## gas-phase dissociative electron attachment e⁻ + SiHMe3 → SiHMe2 + CH3⁻
PBE0-D3(BJ)//ωB97X-D3(BJ) results
remark: not checked against measurements
thermochemical onset at 0 K: 3.81 eV

## gas-phase ion-pair formation e⁻ + AcOEt → OEt⁻ + CH3CO⁺ + e⁻, parent molecule: ethyl acetate
r2SCAN-D4//ωB97X-D3(BJ) results
remark: not checked against measurements
thermochemical onset at 0 K: 9.54 eV

## gas-phase dissociative ionization e⁻ + SeEtF → SeF⁺ + C2H5 + 2 e⁻
PBE0-D3(BJ)//ωB97X-D3(BJ) results
remark: not checked against measurements
thermochemical onset at 0 K: 12.42 eV

## dissociative electron attachment to gas-phase N₂H yielding H⁻ and N₂, parent molecule: diazenyl radical
r2SCAN-D4//ωB97X-D3(BJ) results
remark: not checked against measurements; the neutral has a lower form
thermochemical onset at 0 K: -0.72 eV